DFT results

compound	symmetry	case	theory	remark	result
the reaction AlH(CH3)2* + ScBr3* → AlH(CH3)2Br* + ScBr2* on Al/Sc-terminated Al3Sc(111)	-	-	harmonic transition-state theory on RPBE//rev-vdW-DF2	the saddle is only one stage's, and another may be higher; DFT didn't follow the whole path	log10 of the forward rate constant in s⁻¹ (200 °C, per site at unit coverages) 2.8; log10 of the forward rate constant in s⁻¹ (300 °C, per site at unit coverages) 4.4; log10 of the forward rate constant in s⁻¹ (400 °C, per site at unit coverages) 5.6; log10 of the backward rate constant in s⁻¹ (300 °C, per site at unit coverages) 11.0
junction with 3.4 N atoms per nm² sandwiched between (001)-oriented C54 TiSi₂ electrodes	-	named from the bottom of the stack upward, close-packed rows mutually parallel, a and c taken as the shortest and longest axes	r2SCAN meta-GGA	an idealized interface	mean Bader charge of the interlayer's N atoms -2.22 e; shortest N-Si distance 1.74 Å; shortest N-Ti distance 1.95 Å
otherwise H-passivated (11-20) surface of 4H-SiC	-	band of the Si-H stretch of SiH bonded to three C (the higher in wavenumber of 2 such; 2 modes per cell) at the reacting site before the step SiH4(g) → SiH3* + H* (at two bonded surface atoms (bare Si and bare C)), 1.1 nm² surface cell	DFT (PBEsol)	-	mean length of the stretching bonds 1.500 Å
amorphous multicomponent oxide with In, Ga and Zn cations in a mole ratio of 1:1:4	-	Zn atom (bonded to 4 O; 2.45 Å from the defect) at interstitial H (charge +1; as a hydroxyl; nearest metals Zn at 2.4 Å, Ga at 2.5 Å, Zn at 2.7 Å, Zn at 2.7 Å and Zn at 2.7 Å)	r2SCAN meta-GGA	not checked against measurements; a learned potential made the glass; includes a lasting rearrangement of the glass; without the cell's charged background, about 0.2 eV higher per unit of positive charge; with the core hole its sign may differ	initial-state Zn 1s binding-energy shift (relative to its element's mean in the defect-free film) 0.18 eV; initial-state Zn 1s binding-energy shift (relative to the same atom without the defect) 0.09 eV
H solute atom at the Σ3 (112) symmetric tilt grain boundary about [1-10] in fcc Ir	-	solute concentration at the boundary of 1 atom/0.72 nm²	r2SCAN meta-GGA	this method missed its lab check	segregation energy from an interstitial site in bulk Ir (negative if bound) (most stable site) -0.71 eV
wurtzite GaN	P63mc	Zn on Ga's site, charge 0, spin 1/2, about Cs symmetry, nucleus: Ga with 4 N at 1.93 to 1.95 Å, 1.95 Å from the atom with the most spin	r²SCAN on HSE06 geometries	-	quadrupole coupling eQVzz/h of ⁶⁹Ga 4.90 MHz; net spin on the atom (in its Voronoi cell) -0.003 electrons
gaseous FeO(OH)⁺	-	quintet, cation of: hydroxooxoiron	ωB97X-D3(BJ)	-	zero-point energy 0.444 eV
H₃O⁺-promoted hydrolysis of the Si–F bond of Si(OH)₂F-F in aqueous acid	-	3 additional explicit waters, etchant concentration 1 mol/L, associative mechanism, alternative to the lowest-energy path located	ωB97M-V/SMD//B3LYP-D4	this method missed its lab check; probably too high, as the hydronium must stay beside the bond	Gibbs energy barrier at 25 °C (largest rise from the reactants or any minimum reached first) 90.9 kJ/mol
amorphous InGaZnO₄ quenched at 3 K/ps	-	O atom (bonded to 1 In, 1 Ga and 1 Zn; 3.03 Å from the defect) at an O vacancy holding two H (charge +2; as one H on metal and a hydroxyl; the missing O was bonded to 1 In, 1 Ga and 2 Zn; nearest metals Ga at 1.9 Å, Zn at 2.1 Å, Zn at 2.5 Å, In at 2.6 Å and Ga at 3.5 Å)	LAK on r²SCAN geometries	such values missed their lab check; a learned potential made the glass; includes a lasting rearrangement of the glass	quadrupole coupling C_Q of ¹⁷O 5.30 MHz
HfN	Fm-3m	Ti migration by the vacancy mechanism, on Hf's site, paired with a vacancy of Hf	optB86b-vdW on r²SCAN geometries	not checked against measurements	solute-vacancy binding energy (positive if they attract) 0.04 eV
diamond cubic Si	Fd-3m	N on Si's site next to interstitial F, charge 0, C1 but nearly Cs symmetry, local vibrational mode: the highest of 3, mainly a stretch of Si-F	r2SCAN meta-GGA	-	harmonic wavenumber 850 cm-1; harmonic wavenumber (64-site cell, one k-point) 853 cm-1; harmonic wavenumber (¹⁵N in place of ¹⁴N at the defect's N) 849 cm-1; harmonic wavenumber (³⁰Si in place of ²⁸Si at a Si 1.61 Å from the defect's F) 840 cm-1
α-cristobalite SiO2(101) with 4.9 NH2 per nm²	-	butanethiol adsorbed, 1.63 nm² cell	r²SCAN+rVV10	the slab has a lower form; the surface is metastable, as it has a lower form	change in the cell's dipole moment on adsorption (positive if its positive end points outward) -0.20 e Å; zero-point correction to the adsorption energy 0.04 eV; harmonic entropy of adsorption (250 °C, 1 bar) -171 J/(mol K)
pair of neutral Sr and In atoms in vacuum	-	lowest-energy electronic solution found	scalar-relativistic r²SCAN	-	energy of the next electron configuration found above the lowest (1.3 Å apart) 0.28 eV; energy of the next electron configuration found above the lowest (1.4 Å apart) 0.19 eV; energy of the next electron configuration found above the lowest (1.5 Å apart) 0.09 eV; energy of the next electron configuration found above the lowest (1.8 Å apart) 0.21 eV; energy of the next electron configuration found above the lowest (2 Å apart) 0.47 eV; energy of the next electron configuration found above the lowest (2.2 Å apart) 0.79 eV
N_O in amorphous In-Ga-Zn-O (In:Ga:Zn = 2:2:1)	-	O site with d(O–Ga) = 1.86 Å and d(O–In) = 2.09, 2.23 Å in the defect-free cell	HISS	a learned potential made the glass; not checked against measurements, and a related check on crystals missed; a single hole may be bound too weakly; one site in one model; includes a lasting rearrangement of the glass	effective correlation energy U 0.84 eV
C₂H₅(a) → CH₃(a) + CH₂(a) on the ruthenium (10-11) surface	-	-	rev-vdW-DF2	this method missed its lab check	activation barrier from the adsorbed reactant 0.92 eV
Ca- and Mo-codoped o-HfO₂ (Pca2₁), Ca at 6.25% and Mo at 6.25% of the cation sublattice	-	stress-free, single Hf₂₈Ca₂Mo₂O₆₄ special quasirandom structure, lowest-barrier path found without constraints for polarization reversal in 32 formula units	r²SCAN+rVV10	the saddle is unconfirmed	volume per cation site (at the transition state) 33.64 Å³; computed band gap (at the transition state) 2.36 eV
one He atom on free-standing monolayer h-BN with a four-atom hole (one N and its three neighbours) whose 6 rim atoms are replaced by O	-	-	RPBE-D3(0) on r²SCAN+rVV10 geometries	r2SCAN+rVV10 missed its lab check on the few such cases measured; partly strain, at r2SCAN+rVV10's lattice constant	energy relative to the free gas (at the transition state for passing through) 0.146 eV; barrier to pass through the sheet from its physisorption well 0.179 eV
a-HfO₂, initial OH density 6.7 nm⁻², OH → F exchange 3.3 nm⁻²	-	1.20 nm² supercell	HSE06//r²SCAN+rVV10	a rebuilt layer, which a real surface needn't reach; one patch of a glass that a learned potential made	shift of the vacuum level from the unmodified surface (against the potential deep in the slab) 1.21 eV
adsorbed Ru cluster of size n = 6 on Cu(100)	-	lowest-lying isomer found, unreacted with the support	DFT (PBEsol)	the same calculation in r2SCAN+rVV10 missed its lab check; the program warned about an electronic state	energy to detach one atom as an isolated adatom 2.62 eV
Y2C3	I-43d	r2SCAN structure	PBEsol + Boltzmann transport with a constant mean free path	the same calculation in r2SCAN missed its lab check	ordinary weak-field Hall coefficient at 295 K (negative if electron-like) 11.8 ×10⁻¹⁰ m³/C
gas-phase dissociative ionization e⁻ + PH2(NEt2) → PH2 + NEt2⁺ (rearranged) + 2 e⁻	-	-	PBE0-D3(BJ)//ωB97X-D3(BJ)	not checked against measurements	thermochemical threshold energy at 0 K 7.78 eV
CH₃NC on Mo(321)	-	-	rev-vdW-DF2	this method missed its lab check	formation energy (against CH4(g), NH3(g) and H2(g)) 1.07 eV
θ-CuAl₂ symmetric tilt grain boundary (101)[010] with substitutional Zn on Cu sites	-	4.34 solutes per nm² of boundary	LAK + Landauer transport	the same calculation in r2SCAN missed its lab check on pure metals' clean boundaries; a lower structure of the clean boundary exists; the solute hardly binds there; the solute's site lies off the boundary plane; may not be converged	specific resistance added to the clean boundary's 0.066 fΩ m²; specific resistance 0.743 fΩ m²; mean electron reflection probability 41.5 %; Landauer conductance per area 0.5594 ×10¹⁵ S/m²
gaseous tin tetrafluoride (SnF4)	-	F atom (bonded to Sn; one of 4 alike), isolated-molecule calculation	HSE06 ΔSCF on r²SCAN+rVV10 geometries	-	core-level F 1s binding energy (from the vacuum level, calibrated to one measured line) 692.90 eV; core-level F 1s binding-energy shift (relative to F bonded to H in gaseous HF) -1.41 eV
single Co adatom on Ta(110) with 0.25 ML Sn substituted into the top layer	-	-	r²SCAN+rVV10	this method missed its lab check on metal adatoms; functionals disagree on its spin; the added element's arrangement is assumed	adsorption energy from the free atom (negative if bound) -4.077 eV
gaseous ZnCpCl	-	name: chloro(cyclopentadienyl)zinc	binary-encounter-Bethe (BEB) theory on Hartree-Fock orbitals with an ωB97M-V threshold	not checked against measurements	peak total electron-impact ionization cross section 15.8 Å²; electron energy at the peak of the ionization cross section 76 eV
TiN(111) terminated by a full O overlayer where the next N plane would sit, with one H per three O	-	reaction [C5H13O2Si]* + Ru(tmm)(CO)3 → [C5H13O2Si]Ru(tmm)(CO)2* + CO (Ru(tmm)(CO)3 = tricarbonyl(trimethylenemethane)ruthenium) at a full inhibitor layer of trimethoxy(propyl)silane (bound by Si(nPr)(OMe)3 + H* → SiC5H13O2* + CH4O; 1.8 per nm²), less one molecule per cell,, surface cell area 1.62 nm²	rev-vdW-DF2//r²SCAN+rVV10	not checked against measurements	transition-state energy (relative to the separated reactants) 1.21 eV; activation barrier (from the adsorbed state) 1.89 eV; reaction energy (from the separated reactants to the adsorbed products) 0.94 eV; reaction energy (from the separated reactants to the separated products) 1.19 eV
amorphous multicomponent oxide with In, Ga and Zn cations in a mole ratio of 2:1:1	-	Ga atom (neighbours O at 1.86, 1.91, 1.95, 1.97 and 2.02 Å; H at 1.90 Å; nearest metal Zn at 2.86 Å; 1.9 Å from the defect) at interstitial H (charge 0; as H on metal; nearest metals Ga at 1.9 Å, Zn at 2.6 Å, Ga at 2.7 Å, Ga at 2.8 Å and In at 2.9 Å)	LAK on r²SCAN geometries	a learned potential made the glass; this form is never the stable one in HSE06	net s spin on the atom (in its PAW sphere) -0.012 electrons; net p spin on the atom (in its PAW sphere) -0.008 electrons; net d spin on the atom (in its PAW sphere) 0.028 electrons
parallel bilayer of SnS2 on ZrS2 in AbC CaB stacking	-	registry given bottom first, anions in caps, strained to a shared lattice constant a	optB86b-vdW	not checked against measurements; sensitive to the choice of valence shells	energy relative to AbC AbC stacking 79.22 meV per unit cell; interlayer spacing between the facing atomic planes 3.544 Å
amorphous Si₂N₂O with one added Ga atom	-	most stable site in each amorphous cell, cell-averaged	r²SCAN+rVV10 on r²SCAN geometries	not checked against measurements; a learned potential made the glass; the guest binds to a flaw of the glass in some cells; inside a band	transition level above valence band (+3/+1) -0.06 eV
gas-phase reaction Ge2H6 + NH3 → GeH3(NH2) + GeH4	-	-	CCSD(T)//PBE0-D3(BJ)	not checked against measurements	reaction enthalpy at 298 K 33.5 kJ/mol
the reaction HCN* → CN* + H* on Si-terminated MnP-type RhSi(011) (axes b < a < c)	-	-	optB88-vdW//rev-vdW-DF2	the same calculation in rev-vdW-DF2 missed its lab check	activation barrier from the adsorbed reactant 0.99 eV; energy of the transition state relative to the gas-phase reactant -0.01 eV